Task: estimate the r2SCAN+rVV10 result for the band of the bend of OH bonded to Hf (mixed with the bend of OH bonded to Hf and Si; one mode per cell) at the reacting site after the step Hf-O-H* + Hf(NMe2)4 → Hf-O-Hf(NMe2)3* + HNMe2 (earlier: HfCl4 binds at O-H and loses Cl as HCl, then H2O replaces the grafted group's Cl with OH, releasing HCl (three times)) on α-cristobalite SiO2(101) with 4.9 single silanols per nm² (1.6 nm² cell) (remark: such values missed their lab check in r2SCAN+rVV10; the product may have lower forms; less sure, as it couples to atoms that were held).
Answer: band position (harmonic approximation) 568 1/cm and harmonic wavenumber with deuterium substituted for hydrogen 424 1/cm